First-principles data

r²SCAN run on rhombohedral CsTlO2 (R-3m) finished: computed band gap = 1.4 eV